crystal & symmetry & theory & static relative permittivity \\
\hline
Ba2ZrS4 & I4/mmm & r2SCAN and r2SCAN+rVV10 & 36.6 \\
β-VO(PO4) & Pnma & r²SCAN & 10.9 \\